Computed values

We ran DFT-r2SCAN on ScHfNiCu (F-43m) and found that its occupation n_3d per Cu atom is 9.6 and its centre of gravity of the occupied Cu 3d states with respect to the Fermi energy is -3.67 eV.
We ran DFT-r2SCAN on Rb₂KMg₂H₇ (I4/mmm) and found that its energy separation ΔE to the next valence band is 0.18 eV.
We ran DFT-r2SCAN on Sr3Ni7B2 (R-3m) and found that its imaginary dielectric function ε2 (interband only) at 0.5 eV is 69, its imaginary dielectric function ε2 (interband only) at 0.75 eV is 60, its imaginary dielectric function ε2 (interband only) at 1 eV is 35, its imaginary dielectric function ε2 (interband only) at 1.25 eV is 27, its imaginary dielectric function ε2 (interband only) at 1.5 eV is 26 and its imaginary dielectric function ε2 (interband only) at 2 eV is 15.
When Cs₂InW₃O₁₂ (R-3m) is calculated with DFT-r2SCAN, the calculated band gap of the insulating spin channel is 3.01 eV.
When CeDyZn₂As₂O₂ (P4mm) is calculated with DFT-HSE06 (remark: 4f levels left out), the calculated bandgap energy is 1.6 eV.
When Dy₂CuGe₆ (Amm2) is calculated with DFT-r2SCAN, the Cu–Ge nearest-neighbor distance is 2.31 Å, the nearest-neighbour Ge–Ge distance is 2.46 Å and the Dy–Ge nearest-neighbor distance is 2.98 Å.
We ran DFT-r2SCAN on CaZrPt₂ (P4/mmm) and found that its density of states at the Fermi level with spin-orbit coupling is 0.59 per eV per atom and its E_coh (SOC) is 5.52 eV per atom.
When MgHf₃P₄ (P2/c) is calculated with DFT-r2SCAN, the N(EF) is 0.32 per eV per atom.
When NaMo₆Br₁₃ (P-1) is calculated with r2SCAN+U+rVV10 shifted to the HSE06 gap, the direct-transition absorption onset at α = 1 × 10⁴ cm⁻¹ is 3.17 eV, the calculated E_onset − Eg is 0.08 eV, the direct-transition absorption onset at α = 10 × 10⁴ cm⁻¹ is 3.32 eV, the linear absorption coefficient (direct transitions, 589 nm) is 0.00 per μm and the ideal solar cell efficiency for a 0.5 μm thick absorber with direct absorption only is 3.0 %.
We ran DFT-r2SCAN on ZrCuGa (P6₃/mmc) and found that its occupation n_4d per Zr atom is 3.3, its centre of gravity of the occupied Zr 4d states with respect to the Fermi energy is -2.60 eV, its occupation n_3d per Cu atom is 9.6, its centre of gravity of the occupied Cu 3d states with respect to the Fermi energy is -3.84 eV, its occupation n_4s per Ga atom is 1.1 and its centre of gravity of the occupied Ga 4s states with respect to the Fermi energy is -6.97 eV.
We ran r2SCAN+rVV10 on C₂₀H₁₀F₆ (C2/c) and found that its energy separation ΔE to the next valence band is 0.00 eV.
When Hf₂BiSb (P4mm) is calculated with DFT-r2SCAN, the unscreened plasma energy of the conduction electrons is 4.33 eV, the lowest unscreened intraband plasma energy over electric-field directions is 3.71 eV, the energy of the lowest plasmon mode is 16.94 eV, the solar absorptivity of the opaque material is 50 %, the T_vis of a 10 nm film is 27 % and the spectral width of the hyperbolic regime is 0.00 eV.